Calculated properties

According to r²SCAN + T-matrix and Boltzmann transport, Ni incorporated on the In sublattice in bixbyite indium(III) oxide (In position of site symmetry S6, defect charge +1, defect density 1E20/cm³, electron-phonon scattering not included) (remark: this method missed its lab check on dopants that give free carriers; the change in the bonds probably reaches beyond the atoms calculated) has a mean phonon-defect scattering rate τ⁻¹ at 0.5 THz from the mass perturbation VM alone of 0.0037 ns⁻¹, a mean phonon-defect scattering rate τ⁻¹ at 1 THz from the mass perturbation VM alone of 0.057 ns⁻¹, a mean phonon-defect scattering rate τ⁻¹ at 1.5 THz from the mass perturbation VM alone of 0.29 ns⁻¹, a mean phonon-defect scattering rate τ⁻¹ at 2 THz from the mass perturbation VM alone of 0.98 ns⁻¹, a mean phonon-defect scattering rate τ⁻¹ at 3 THz from the mass perturbation VM alone of 9.7 ns⁻¹ and a mean phonon-defect scattering rate τ⁻¹ at 4 THz from the mass perturbation VM alone of 22 ns⁻¹. At the DFT (LDA) level, a perovskite cell of 8 SrTiO3 units with 3 of its strontium atoms replaced by calcium (one quasi-random cell, stress-free, space group Pm, pseudocubic axes a ≤ b ≤ c, single domain at 0 K and fixed strain) (remark: the same calculation in r2SCAN+rVV10 missed its lab check; the perovskite cell's tilts and polarity may come from its cation order; the cell is polar, so this may be a frozen ferroelectric's response; omits the quantum motion that keeps real SrTiO3 non-polar) shows an orientationally averaged static dielectric constant of 194, an εs along a of 273, a static εr along b of 131 and a static dielectric tensor component εcc of 179. According to r²SCAN-D4//ωB97X-D3(BJ), the gas-phase dissociative electron attachment e⁻ + Ta(NtBu)(NMe2) → Ta(NtBu) + NMe2⁻ (remark: not checked against measurements) has a thermochemical threshold at 0 K of 3.35 eV. According to r²SCAN+rVV10, a shorted capacitor of wurtzite Ga0.67Sc0.33N (0001) between Ti-ended TiN(111) electrodes (8 cation planes thick, ordered alloy with zigzag chains of the rarer cation, rock-salt TiN strained to fit the film, single domain, planes counted from the interface that the polarization points away from) (remark: not checked against measurements; an interface reacted) has an out-of-plane polar cation–anion displacement in cation layer 1 of 1.19 angstrom, an out-of-plane polar cation–anion displacement in cation layer 2 of 0.57 angstrom, an out-of-plane polar cation–anion displacement in cation layer 3 of 0.55 angstrom, an out-of-plane polar cation–anion displacement in cation layer 4 of 0.57 angstrom, an out-of-plane polar cation–anion displacement in cation layer 5 of 0.59 angstrom and an out-of-plane polar cation–anion displacement in cation layer 6 of 0.59 angstrom. At the rev-vdW-DF2 level, MoHI3* → MoI3* + H* on Mo(110) (remark: this method puts whole depositions too far uphill; a bond is so stretched that an adsorbate may be little more than its pieces) shows a reaction energy at infinite separation of the adsorbed species of -0.13 eV. At the r²SCAN+rVV10 level, tBuOH adsorbed on bare Cu(111) (non-dissociative adsorption, θ = 1.14 nm⁻²) shows a Bader net charge on the adsorbed molecule or its fragments of 0.00 e and a ΔΦ of -1.20 eV. According to r²SCAN+rVV10, planar-constrained hexagonal h-GaN with 8.33% of the cations replaced by Y (lattice-matched in plane to wurtzite (0001), biaxially strained by +2%, one SQS supercell (Ga44Y4N48)) has an ECN(Ga) of 3.2, an average bond distance of Ga to its bonded neighbors of 1.897 angstrom, an ECN(Y) of 4.4, an average bond distance of Y to its bonded neighbors of 2.200 angstrom, an ECN(N) of 3.1 and an average bond distance of N to its bonded neighbors of 1.904 angstrom. At the transition-state theory on r²SCAN+rVV10 (no better than guessing on published processes) level, the initial uptake of bis(acetylacetonato)dicarbonylruthenium with no inhibitor on bare W(110) versus amorphous SiO2 with 4.1 OH per nm² (precursor at 10 Pa) (remark: this method missed its lab check on sticking probabilities; first steps on ideal surfaces, not a film's selectivity; one patch of a glass that a learned potential made; the limits are for a further step that takes 1 s or no time; the slab has a lower form; this approach missed its lab check on selectivity; uptake on SiO2 is rough; uptake on W(110) may be too high) shows a minimum log10 ratio of the uptake rate on W(110) to that on SiO2 at 150 °C of 5.9 and a log10(uptake rate on W(110) / uptake rate on SiO2) at 150 °C, upper limit of 11.0. At the DFT-HSE06 level, a C atom (bonded to 4 Si at 1.86 to 1.91 Å; 2.2 Å from the defect's centre; 3.8 Å into the 4H-SiC from the interface at the Si face (0001) of 4H-SiC) at interstitial H (charge -1; 2.5 Å into the 4H-SiC from the interface at the Si face (0001) of 4H-SiC) in a stack of SiO2 on the basal planes of 4H-SiC (remark: one small model of the interface) shows an IAO-derived net atomic charge q(C) in the ground state of -1.06 e. At the ωB97M-V//ωB97X-D3(BJ) level, gaseous BF(NH2) (name: amidofluoroboron) (remark: not checked against measurements) shows an IP_vert of 8.66 eV, an adiabatic ionization potential of 7.04 eV, a vertical electron affinity (VEA) of 0.20 eV, an adiabatic electron affinity of 0.49 eV and a vertical detachment energy (VDE) of the anion of 0.78 eV. According to LAK on r²SCAN geometries, an O atom (neighbours Ga at 1.86 Å (which has 4 O), Ga at 1.91 Å (5 O), In at 2.32 Å (6 O); 2.77 Å from the defect) at an O vacancy (charge +1; the missing O was bonded to 2 In and 2 Ga; nearest metals Ga at 1.8 Å, Ga at 1.9 Å, In at 2.6 Å, In at 2.9 Å and Ga at 3.4 Å) in amorphous In-Ga-O with In:Ga = 2:1 (remark: not checked against measurements; a learned potential made the glass; this form is never the stable one in HSE06) has a ¹⁷O Fermi contact term of -31.3 MHz, a principal value of A(¹⁷O) with the smallest magnitude of -21.0 MHz, a principal ¹⁷O hyperfine coupling constant of intermediate magnitude of -21.4 MHz and a ¹⁷O hyperfine coupling Azz (largest-magnitude principal value) of -51.4 MHz. At the DFT-r2SCAN level, Fd-3m Si with [In_Si] = 1.5×10²¹ cm⁻³ (3.12% of lattice sites) (neutral dopants arranged periodically, fixed undoped r2SCAN cell, without spin-orbit interaction) (remark: the same calculation in HSE06 missed its lab check) shows a m_opt (pristine host, rigid-band model, equal hole density) of 0.393 m0 and an unscreened plasma energy of the undoped host in the rigid-band approximation at the same hole concentration of 2.33 eV. According to ωB97M-V//ωB97X-D3(BJ), the gas-phase DEA reaction CHF2Cl + e⁻ → CHFCl⁻ + F (remark: not checked against measurements) has a thermochemical threshold at 0 K of 3.91 eV. At the scalar-relativistic CCSD(T) level, a neutral Xe atom interacting with a neutral Ir atom in vacuum (lowest electronic state found, classical scattering, repulsive part of the potential, vs. center-of-mass energy) (remark: not checked against measurements) shows an elastic momentum-transfer cross section Qm at 100 eV of 5.82 Å², an elastic momentum-transfer cross section Qm at 300 eV of 3.86 Å², an elastic momentum-transfer cross section Qm at 1000 eV of 2.24 Å² and an elastic momentum-transfer cross section Qm at 3000 eV of 1.26 Å². At the CCSD(T)//ωB97X-D3(BJ) level, the gas-phase dissociation SOF2 → SOF + F (remark: not checked against measurements) shows a dissociation energy at 0 K of 3.99 eV. At the transition-state theory on optB88-vdW//r²SCAN+rVV10 level, the reaction Mo(PhEt)2 → Mo(PhEt)* + PhEt* (Mo(PhEt)2 = bis(ethylbenzene)molybdenum) at a full inhibitor layer of bis(dimethylamino)dimethylsilane (bound by SiMe2(NMe2)2 → SiC4H12N* + C2H6N*; 1.1 per nm²) on clean TiN(100) (1.78 nm² supercell, gas pressure 10 Pa) (remark: not checked against measurements; from a constrained structure, not a true saddle; with estimated vibrations) shows a log10[k(250 °C)/s⁻¹] for the adsorbed precursor state reacting of -30.2. At the scalar-relativistic MP2 level, an isolated pair of neutral B and In atoms (lowest electronic state found, relative to the separate atoms) (remark: not checked against measurements) shows an interatomic potential at 0.4 Å of 970.5 eV, an interatomic potential at 0.45 Å of 717.6 eV, an interatomic potential at 0.5 Å of 543.1 eV, an interatomic potential at 0.6 Å of 314.0 eV, an interatomic potential at 0.7 Å of 182.9 eV and an interatomic potential at 0.8 Å of 109.9 eV. At the binary-encounter-Bethe (BEB) theory on Hartree-Fock orbitals with an ωB97M-V threshold level, gaseous Pd(CO)2 (name: dicarbonylpalladium) (remark: not checked against measurements; Hartree-Fock's electronic state may differ from DFT's) shows a Maxwellian electron-impact ionization rate coefficient at Te = 2 eV of 3.5e-16 m³/s, a Maxwellian electron-impact ionization rate coefficient at Te = 3 eV of 2.3e-15 m³/s, a Maxwellian electron-impact ionization rate coefficient at Te = 5 eV of 1.4e-14 m³/s and a Maxwellian electron-impact ionization rate coefficient at Te = 10 eV of 6.8e-14 m³/s. At the HSE06 on r²SCAN geometries level, an O atom (neighbours Ga at 1.85 Å (which has 4 O), Ga at 1.87 Å (4 O), Ga at 1.98 Å (3 O); 2.47 Å from the defect) at an O vacancy (charge +1; the missing O was bonded to 3 Ga; nearest metals Ga at 1.6 Å, Ga at 2.8 Å, Ga at 2.9 Å, Ga at 3.2 Å and Ga at 3.3 Å) in amorphous Ga2O3 (remark: a learned potential made the glass; this form is never the stable one in HSE06) shows a s-orbital spin population in the atom's PAW sphere of 0.015 electrons and a p spin population ρp inside the atom's PAW sphere of 0.057 electrons. According to transition-state theory on r²SCAN+rVV10, (ethylcyclopentadienyl)(pyrrolyl)ruthenium adsorbed on a-Al2O3 with a surface OH coverage of 7.2 per nm² (in-plane cell area 1.11 nm²) (remark: not checked against measurements; one patch of a glass that a learned potential made; the slab has a lower form) has an Arrhenius Ea for molecular desorption at 250 °C of 1.85 eV, a log10 of the prefactor of molecular desorption in s⁻¹ at 250 °C of 19.0, a log10 of the rate constant for non-dissociative desorption in s⁻¹ at 150 °C of -3.0, a log10 of the rate constant for non-dissociative desorption in s⁻¹ at 250 °C of 1.2, a log10 of the rate constant for non-dissociative desorption in s⁻¹ at 350 °C of 4.1 and a log10 of the rate constant for non-dissociative desorption in s⁻¹ at 450 °C of 6.1. At the DFT-r2SCAN level, an O atom (of a hydroxyl; neighbours Zn at 2.01 Å (which has 4 O), In at 2.22 Å (6 O), In at 2.37 Å (7 O); H at 0.967 Å; 0.97 Å from the defect) at interstitial H (charge +1; as a hydroxyl; nearest metals Zn at 2.3 Å, In at 2.6 Å, In at 2.7 Å, In at 2.9 Å and In at 2.9 Å) in amorphous In-Ga-Zn oxide (In:Ga:Zn = 2:1:1) (remark: such values missed their lab check; a learned potential made the glass) shows a ¹⁷O quadrupolar coupling constant C_Q of -6.95 MHz and a ηQ of 0.39. At the rev-vdW-DF2 level, the reaction Ru(EtCp)(dmpd)* → Ru(dmpd)* + (EtCp)* on Ru(0001) precovered with 5.0 H per nm² (1.59 nm² cell, dmpd: 2,4-dimethylpentadienyl) (remark: this method missed its lab check on clean surfaces' barriers; the search may have missed a lower arrangement of the layer; any barrier to entering the layer is left out; DFT didn't follow the whole path; the saddle is mainly another motion than the bond's breaking) shows an apparent activation barrier, referenced to the gas-phase reactant of -0.36 eV. At the r²SCAN+rVV10//rev-vdW-DF2 level, CH overlayer on HfN(100) with both Hf and N exposed (slab cell with a surface area of 1.03 nm²) (remark: not checked against measurements; lies above a mixture of thinner and denser layers in rev-vdW-DF2; the program warned about an electronic state) shows a mean reaction energy per adsorbate for forming the adlayer from CH4(g) and H2(g), at 3.9 nm⁻² of 1.98 eV. At the r²SCAN+rVV10 level, a surface Ge atom (bonded to 3 Ge, and to Cl of the adsorbate; 0.5 Å below the adsorbate-free surface's top heavy atom; one of 2 alike) beside reacted Cl2 (split into 2 × Cl (on Ge)) on pristine p(2×2)-reconstructed Ge(100) with buckled dimers (adsorbed at a surface density of 0.78 × 10¹⁴ per cm²) (remark: other products may be lower) shows a min. Ge-Ge bond distance of 2.46 angstrom, a largest bonded Ge–Ge distance of 2.53 angstrom and a Ge–Cl bond length to the adsorbate of 2.18 angstrom.